Simulation summary

[PBEsol+SOC] Hf2ZrPt3Al3 in No. 38 (remark: doubtful: the cells may differ in a second way, such as a distortion that only some of them made, so their differences needn't come from the stated change): density of states within about 0.4 eV of the Fermi level = 0.578 states/eV per atom